Crystal & Symmetry & System & Functional & Remark & Result \\
\hline
MnPdPt$_4$ & C2/m & - & PET-OMat-S (machine-learned potential) & not the ground state & shear modulus (VRH average) 55.63 GPa; aggregate Young's modulus Y (VRH) 148.1 GPa; Γ-point frequency of the computational cell's topmost phonon branch 200.9 cm-1; formation energy referenced to the C2/m phases of MnPt$_5$ and MnPd$_5$ -0.446 meV per atom; Poisson's ratio (Voigt–Reuss–Hill average) 0.331; isotropic aggregate V$_P$ 3.588 km/s \\
Sc3AuO & I4/mcm & neutral Au vacancy, 30-atom cell, from the pure elements & DFT (PBEsol) & - & E$_{form}$ 4.06 eV \\
MgRhCuSn & F-43m & (110) surface, 6.7 Å film & BEEF-vdW & - & electron work function 4.45 eV \\
(11-20)-oriented Ti$_4$Co$_3$Pd surface & R-3m & 8.5 Å film & DFT (PBEsol) & - & mean NN distance 2.432 Å; film thickness measured between the outermost atomic centers 6.483 Å; shortest interatomic distance 2.293 Å \\
Cs$_2$BrClF$_2$ & I4mm & neutral chlorine antisite on the bromine site (ClBr), 30-atom cell, from the pure elements & DFT (PBEsol) & - & E$_{form}$ 0.13 eV \\
Au8Sn & I4/mmm & - & PET-OMAD-S (machine-learned potential) & - & E$_{form}$ -0.02 eV atom⁻¹ \\
TaW$_4$Si$_{10}$ & I4/mmm & - & r2SCAN meta-GGA & - & density of states within about 0.4 eV of the Fermi energy 0.160 states/eV per atom \\
In$_2$AlGaSe$_4$ & P1 & - & DFT (PBEsol) & - & reciprocal of the direction-averaged inverse hole effective mass 0.301 m0; shear modulus (VRH average) 12.26 GPa; aggregate Young's modulus Y (VRH) 31.17 GPa; Γ-point frequency of the computational cell's topmost phonon branch 371.8 cm-1; formation energy referenced to the P-1 phases of InAlSe$_2$ and InGaSe$_2$ 1.072 meV per atom; Poisson's ratio (Voigt–Reuss–Hill average) 0.271 \\
Sc$_4$CuC$_2$Sb & P-6m2 & neutral carbon monovacancy (VC), 32-atom cell & r2SCAN+SOC & - & density of states within about 0.4 eV of the Fermi energy 0.573 states/eV per atom \\
(1 0 0)-oriented CoVO$_4$ surface & C2/m & 16.6 Å film & DFT-LDA & - & CBM depth below vacuum 7.64 eV \\
HfAuCuIn & F-43m & (110) surface, 9.2 Å film & mTASK & - & electron work function 4.13 eV \\
Sc$_4$BiTe$_2$S & Pmmm & - & OFR2 & doubtful: it includes the strain energy of another functional's geometry & formation energy referenced to the Pmmm phases of Sc$_4$BiS$_3$ and Sc$_4$BiTe$_3$ 30.91 meV per atom \\
PbFCl-type PbFI & - & - & MS-PBEl & - & computed band gap 2.09 eV \\
Ba$_2$ZnGa$_4$Si$_3$ & P-4m2 & neutral silicon monovacancy (VSi) (4-fold site), 30-atom cell, from the pure elements & WC & doubtful: it includes the strain energy of another functional's geometry & E$_{form}$ 0.20 eV \\
Cu$_3$PS$_4$ & Pmn2$_1$ & - & HSE06 hybrid DFT & - & computed largest gap near E$_F$ 2.468 eV; computed E$_{LUMO}$ − E$_{HOMO}$ 2.468 eV \\
ordered Ge$_{1.5}$Si$_{3.5}$C & P3m1 & neutral silicon monovacancy (VSi) (site 7 of 7), 48-atom cell, from the pure elements & HSE06 hybrid DFT & doubtful: it includes the strain energy of another functional's geometry & E$_{form}$ 3.67 eV \\
Sr$_2$CuO$_2$ClI & I4mm & - & SevenNet-0 (machine-learned potential) & - & atomic volume 21.6 Å³/atom \\
spinel SnGe$_2$N$_4$ & - & neutral germanium monovacancy (VGe), 28-atom cell & HSE06 hybrid DFT & - & computed E$_{LUMO}$ − E$_{HOMO}$ 0.000 eV; total spin moment per cell 4 μ_B; maximum local spin moment 0.653 μ_B \\
ZnAl$_2$SeTe$_3$ & P1 & neutral zinc monovacancy (VZn), 35-atom cell, from the pure elements & optB88-vdW & doubtful: it includes the strain energy of another functional's geometry & E$_{form}$ 1.93 eV \\
ZrTa$_3$Pt$_2$Ge$_4$ & Cm & - & DFT (PBEsol) & - & atomic volume 16.6 Å³/atom \\
Ge$_2$Si & Pmm2 & - & r2SCAN meta-GGA & - & computed largest gap near E$_F$ 0.536 eV; computed E$_{LUMO}$ − E$_{HOMO}$ 0.536 eV \\
Fe$_9$ReGe$_8$ & Cmmm & close pair & MACE-MPA-0 (machine-learned potential) & - & binding energy E$_b$ of the defect pair (negative for attraction) -0.445 eV \\
V2MoCr & P4/mmm & (110) surface, 6.3 Å film & DFT (PBEsol) & - & electron work function 4.81 eV \\
ScURe$_4$ & P6$_3$mc & - & HSE06 hybrid DFT & - & computed band gap 0.00 eV \\
BaSr$_2$In$_3$ & - & (101) surface slab, about 8 Å thick ({310} on the underlying cubic axes), with Al for the outermost In & DFT (PBEsol) & - & electron work function 2.96 eV \\
Pt$_3$Cu$_2$Al$_3$ & P4mm & neutral platinum antisite on the aluminum site (PtAl) (next to 6 Al, 4 Cu and 2 Pt), 32-atom cell & r2SCAN+SOC & - & density of states within about 0.4 eV of the Fermi energy 0.352 states/eV per atom \\
Ag$_7$Cu$_2$ & C2/m & - & r2SCAN meta-GGA & - & shortest interatomic distance 2.468 Å \\
Ta$_8$CrCo$_{15}$ & R-3m & - & DFT (PBEsol) & - & unit cell dimension a 9.437 Å; unit-cell parameter c 11.46 Å \\
Zn2Mo3O8 & P63mc & V substituting for Zn (4-fold site), 1 in 4 & r2SCAN meta-GGA & doubtful: a label or description may not fit the structure that was computed & substitutional energy -1.21 eV \\
(1 0 0)-oriented PtB surface & I4/mmm & 5.7 Å film & r2SCAN meta-GGA & - & mean NN distance 1.898 Å; film thickness measured between the outermost atomic centers 3.712 Å; shortest interatomic distance 1.675 Å \\
CaLa13Zr2 & Amm2 & close pair & HSE06 hybrid DFT & doubtful: it includes the strain energy of another functional's geometry & binding energy E$_b$ of the defect pair (negative for attraction) -0.202 eV \\
Pt$_2$AuSn$_6$ & P-31m & - & SevenNet-l3i5 (machine-learned potential) & - & E$_{form}$ -0.31 eV atom⁻¹ \\